Calculated properties

crystal  space group  theory  result
AuCo₂Hf₃  P4/mmm, no. 123  r2SCAN  Co-site μ_spin magnitude (incl. SOC) 1.52 Bohr magnetons
Ni₃Na₄Sb₂O₁₀  C2/m, no. 12  r²SCAN+U  Ni-site μ_spin magnitude (incl. SOC) 1.68 Bohr magnetons